compound  symmetry  theory  remark  result
Nb2Ta3B6  Cmmm  DFT (r2SCAN)  -  elastic constant C11 584 GPa; elastic constant C12 137 GPa; elastic constant C13 181 GPa; elastic constant C22 592 GPa; elastic constant C23 165 GPa; elastic constant C33 518 GPa
Ga4Pt2ScY  Amm2  DFT (r2SCAN)  -  elastic constant C44 48.7 GPa; elastic constant C55 70.2 GPa; elastic constant C66 90.4 GPa
C13H28N2O13  P1  r2SCAN+rVV10  -  elastic constant C11 30.3 GPa; elastic constant C12 18.9 GPa; elastic constant C13 12.0 GPa; elastic constant C22 56.6 GPa; elastic constant C23 7.6 GPa; elastic constant C33 44.4 GPa
Ag4HfSc5  P4/mmm  DFT (r2SCAN)  -  elastic constant C11 127 GPa; elastic constant C12 62.1 GPa; elastic constant C13 69.8 GPa; elastic constant C33 118 GPa; elastic constant C44 51.6 GPa; elastic constant C66 38.9 GPa
C14H16O3  P21/m  r2SCAN+rVV10  elastically unstable  elastic constant C44 1.1 GPa; elastic constant C55 6.8 GPa; elastic constant C66 2.0 GPa; elastic constant C15 -1.9 GPa; elastic constant C25 0.4 GPa; elastic constant C35 -7.9 GPa
C15H23NO5  P1  r2SCAN+rVV10  -  elastic constant C24 0.8 GPa; elastic constant C25 -1.5 GPa; elastic constant C26 3.1 GPa; elastic constant C34 3.5 GPa; elastic constant C35 -4.0 GPa; elastic constant C36 0.0 GPa
Zn2Pt3Ti3  Immm  DFT (r2SCAN)  -  elastic constant C11 319 GPa; elastic constant C12 120 GPa; elastic constant C13 148 GPa; elastic constant C22 258 GPa; elastic constant C23 155 GPa; elastic constant C33 212 GPa
Al4Mo2Gd  I4/mmm  DFT (r2SCAN)  -  elastic constant C11 249 GPa; elastic constant C12 98.5 GPa; elastic constant C13 60.3 GPa; elastic constant C33 307 GPa; elastic constant C44 77.1 GPa; elastic constant C66 112 GPa
Bi3CuNd5  P63/mcm  r2SCAN+rVV10  -  elastic constant C11 108 GPa; elastic constant C12 57.1 GPa; elastic constant C13 34.4 GPa; elastic constant C33 101 GPa; elastic constant C44 24.2 GPa
Ga3ZnSc2  Fmmm  DFT (r2SCAN)  -  elastic constant C44 76.0 GPa; elastic constant C55 73.1 GPa; elastic constant C66 76.6 GPa
YCeK2Se4  P2/m  r2SCAN+rVV10  -  elastic constant C11 80.8 GPa; elastic constant C12 22.0 GPa; elastic constant C13 23.2 GPa; elastic constant C22 79.9 GPa; elastic constant C23 23.4 GPa; elastic constant C33 59.6 GPa
La2MgSb4  P-4m2  r2SCAN+rVV10  -  elastic constant C11 105 GPa; elastic constant C12 50.7 GPa; elastic constant C13 34.6 GPa; elastic constant C33 67.3 GPa; elastic constant C44 27.1 GPa; elastic constant C66 49.9 GPa